Computed values

Formula & Symmetry & Case & Theory & Remark & Result \\
\hline
GeAsSe & P$\bar{3}$m1 & - & r2SCAN+D4 & - & formation energy -0.14 eV/atom \\
Ca3Ru2O7 & Cmc21 & - & r2SCAN & - & crystallographic density D$_x$ 4.97 g/cm^3; decomposition energy (negative if stable) 8 meV per atom; E$_{coh}$ 5.49 eV/atom; N(E$_F$) 0.30 per eV per atom \\
CaRu2O5 & P42/mnm & - & HSE06 & - & formation energy -1.55 eV/atom \\
Mn$_4$Fe$_3$S$_7$ & Pmmn & - & PBEsol & - & V/N 16.9 Å³ per atom \\
PoTeSe & P$\bar{3}$m1 & - & HSE06 with spin-orbit coupling & - & HSE06 band gap reduction due to spin-orbit coupling 0.70 eV; HSE06 band gap without SOC 0.70 eV \\
HoCdMnScO$_6$ & R3 & - & r2SCAN+U & - & formation energy -2.81 eV/atom \\
Be$_4$CN & R$\bar{3}$m & - & r2SCAN & - & V/N 7.2 Å³ per atom \\
Cu$_2$ZrO$_3$ & P2$_1$/c & - & r2SCAN & - & crystallographic density D$_x$ 5.62 g/cm^3; decomposition energy (negative if stable) 79 meV per atom; E$_{coh}$ 5.72 eV/atom \\
Co$_2$GeO$_5$ & Pnnm & - & r2SCAN+U & - & crystallographic density D$_x$ 4.85 g/cm^3; decomposition energy (negative if stable) 139 meV per atom \\
CuHgO$_2$ & P2$_1$/c & - & r2SCAN+rVV10 & - & calculated band gap E$_g$ 0.96 eV \\
CuPtSe2 & Pmmm & - & r2SCAN+rVV10 & - & formation energy -0.20 eV/atom \\
Y2PtGe & Pmn21 & - & r2SCAN & - & V/N 22.7 Å³ per atom \\
Er6CoBr10 & P-1 & (001) surface & r2SCAN+rVV10 & - & surface formation energy 0.21 J/m² \\
Te2Se2O3 & P1 & - & r2SCAN+rVV10 & - & formation energy -0.68 eV/atom \\
CuBi & P2$_1$/c & - & LDA & - & crystallographic density D$_x$ 10.17 g/cm^3; decomposition energy (negative if stable) 48 meV per atom; N(E$_F$) 0.26 per eV per atom \\
AgTiNbO$_5$ & P$\bar{1}$ & - & r2SCAN+rVV10 & - & V/N 13.2 Å³ per atom \\
Ge2WSe7 & C2 & - & r2SCAN+rVV10 & - & V/N 26.2 Å³ per atom \\
VWN$_3$ & Pca2$_1$ & - & r2SCAN & - & formation energy -0.72 eV/atom \\
GdBrF & P6$_3$mc & - & r2SCAN+rVV10 & the magnetic order is undecided & largest local moment 7.12 Bohr magnetons; volume magnetization μ$_{0M}$ 1.43 T; energetic preference for ferromagnetism over the lowest-lying alternative ordering 0.0 meV per magnetic atom \\
La$_3$As$_4$ & P2/c & - & r2SCAN+rVV10 & - & formation energy -1.55 eV/atom \\
2H-CrS$_2$ & - & double counting: following, bands: pbesol, kelvin: 600 & PBEsol+DMFT at 600 K & - & proportion of states on the magnetic ions at that gap's poorer edge 0.00 % \\
Sc$_2$Ge$_2$Te$_5$ & P2$_1$/m & - & r2SCAN+rVV10 & - & magnetization M 0.00 μ_B/atom \\
B$_2$O$_2$S & Cm & - & HSE06 & - & calculated smallest direct gap 5.13 eV \\
Sr$_3$Nb$_2$CS$_4$ & C2/c & - & r2SCAN & - & largest local moment 0.21 Bohr magnetons; volume magnetization μ$_{0M}$ 0.00 T; magnitude of the spin polarization at the Fermi level 0.00 %; energetic preference for ferromagnetism over the lowest-lying alternative ordering -5 meV per magnetic atom \\
Mn$_6$Sn & C2/m & - & r2SCAN & - & B$_0$ 77 GPa \\
GeSb$_2$Se$_5$ & Pnma & - & r2SCAN+rVV10 & - & formation energy -0.28 eV/atom \\
Ba$_3$Sb$_2$P$_4$ & P2$_1$/c & - & r2SCAN & - & formation energy -0.90 eV/atom \\
Mn$_2$CoAlC & P4/mmm & - & r2SCAN & - & magnetization M 1.44 μ_B/atom \\
Fr$_2$NiFeO$_4$ & R$\bar{3}$ & - & r2SCAN+U & - & magnetization M 0.00 μ_B/atom \\
MgCd$_2$TeSe$_2$ & I$\bar{4}$m2 & (110) surface plane & r2SCAN+rVV10 & - & surface formation energy 0.58 J/m² \\
ordered Cd$_{0.5}$Zn$_{0.5}$Te & I$\bar{4}$2d & (103) surface plane & r2SCAN+rVV10 & - & surface formation energy 0.54 J/m² \\
SrAlSbO$_4$ & P$\bar{1}$ & - & r2SCAN & - & V/N 14.9 Å³ per atom \\